DFT results

* lithium azide (LiN3), (010) surface, 9.9-Å-thick slab: DFT-HSE06 mean NN distance 1.408 Å, distance between the top and bottom atomic planes of the slab 8.422 Å, shortest interatomic contact 1.162 Å
* AgSn4Se5 in I4/m, (100) surface, 9.2 Å film: DFT-r2SCAN mean NN distance 2.774 Å, distance between the top and bottom atomic planes of the slab 8.274 Å, shortest interatomic contact 2.727 Å
* CaCuAl, film with its surfaces parallel to the (100) planes, roughly 14 angstroms thick, using the ordered phase's crystallographic axes, outermost copper atoms replaced by silver: DFT-PBEsol mean NN distance 2.661 Å, thickness excluding van der Waals radii 13.66 Å, nearest-neighbour distance from a substitution site to the rest of the slab 2.527 Å
* MnFe6Al5 in Cmmm, (010) surface, 12.0 Å film: DFT-PBEsol mean NN distance 2.419 Å, distance between the top and bottom atomic planes of the slab 10.42 Å, shortest interatomic contact 2.383 Å
* ordered InSe0.5S0.5 in Pmn21, freestanding sheet, 3-layer stack: HSE06+D3 mean NN distance 2.549 Å, thickness excluding van der Waals radii 22.18 Å, mean interlayer spacing ⟨d⟩ 8.394 Å
* Sn2Se3 in R-3c, (10-11) surface, 5.8-Å-thick slab: DFT-PBEsol mean NN distance 2.606 Å, distance between the top and bottom atomic planes of the slab 4.266 Å, shortest interatomic contact 2.518 Å
* Y2LuScO6 in P-6m2, (11-20) surface, 3.6 Å film: DFT-HSE06 mean NN distance 2.057 Å, distance between the top and bottom atomic planes of the slab 2.240 Å, shortest interatomic contact 1.917 Å
* PdNiIn3 in P-3m1, (11-20) surface, 6.7-Å-thick slab: DFT-r2SCAN mean NN distance 2.640 Å, distance between the top and bottom atomic planes of the slab 4.865 Å, shortest interatomic contact 2.550 Å
* Fe3Ge in Fm-3m, (110) surface, 8.0 Å film: DFT-PBEsol mean NN distance 2.426 Å, distance between the top and bottom atomic planes of the slab 6.427 Å, shortest interatomic contact 2.414 Å
* ScRh4Ga3 in R-3m, (10-10) surface, 3.7 Å film: DFT-r2SCAN mean NN distance 2.499 Å, distance between the top and bottom atomic planes of the slab 2.992 Å, shortest interatomic contact 2.417 Å
* Cs6AlSb3 in P21/m, (010) surface, 9.7-Å-thick slab: DFT-r2SCAN mean NN distance 3.290 Å, distance between the top and bottom atomic planes of the slab 9.803 Å, shortest interatomic contact 2.612 Å
* Ti3VAl2N2 in P3m1, (11-20) surface, 5.9 Å film: DFT-r2SCAN mean NN distance 2.137 Å, distance between the top and bottom atomic planes of the slab 4.454 Å, shortest interatomic contact 1.885 Å
* HfPtGe in Pnma, (001) surface, 7.6-Å-thick slab: DFT-r2SCAN mean NN distance 2.589 Å, distance between the top and bottom atomic planes of the slab 6.427 Å, shortest interatomic contact 2.518 Å
* WReSe4 in Pmmn, freestanding sheet, 3-layer stack: r2SCAN+D3(BJ) mean NN distance 2.504 Å, thickness excluding van der Waals radii 16.65 Å, mean interlayer spacing ⟨d⟩ 6.558 Å
* CaSb in P63/mmc, (10-10) surface, 12.3-Å-thick slab: DFT-r2SCAN mean NN distance 3.062 Å, distance between the top and bottom atomic planes of the slab 10.09 Å, shortest interatomic contact 2.876 Å
* Zr4ZnGa in P4/mcc, (101) surface, 4.1 Å film: DFT-r2SCAN mean NN distance 2.774 Å, distance between the top and bottom atomic planes of the slab 2.578 Å, shortest interatomic contact 2.670 Å
* K2NbCl2Br4 in C2/m, (001) surface, 11.8 Å film: DFT-r2SCAN mean NN distance 2.670 Å, distance between the top and bottom atomic planes of the slab 9.082 Å, shortest interatomic contact 2.389 Å
* La3W2N6 in I4/mmm, (101) surface, 3.9-Å-thick slab: DFT-r2SCAN mean NN distance 2.045 Å, distance between the top and bottom atomic planes of the slab 2.969 Å, shortest interatomic contact 1.812 Å
* Fe5WSi4, (110) film, about 8 Å thick (on the ordered crystal's own axes), with Co for the outermost Fe: DFT-PBEsol mean NN distance 2.319 Å, thickness excluding van der Waals radii 6.020 Å, nearest-neighbour distance from a substitution site to the rest of the slab 2.209 Å
* Hf3Al2 in P42/mnm, (100) surface, 3.7-Å-thick slab: DFT-r2SCAN mean NN distance 2.823 Å, distance between the top and bottom atomic planes of the slab 2.527 Å, shortest interatomic contact 2.763 Å
* PtPd5 in C2/m, (100) surface, 6.7-Å-thick slab: DFT-r2SCAN mean NN distance 2.733 Å, distance between the top and bottom atomic planes of the slab 4.627 Å, shortest interatomic contact 2.697 Å
* Ba2Sr4Bi3O2 in I4/mmm, (101) surface, 14.9 Å film: DFT-r2SCAN mean NN distance 2.796 Å, distance between the top and bottom atomic planes of the slab 14.10 Å, shortest interatomic contact 2.455 Å
* CaIrO3 in R-3, (0001) surface, 9.7-Å-thick slab: DFT-r2SCAN mean NN distance 2.056 Å, distance between the top and bottom atomic planes of the slab 7.282 Å, shortest interatomic contact 1.961 Å
* Sc4Rh2NiGa in R-3m, (10-10) surface, 3.9-Å-thick slab: DFT-r2SCAN mean NN distance 2.520 Å, distance between the top and bottom atomic planes of the slab 3.015 Å, shortest interatomic contact 2.353 Å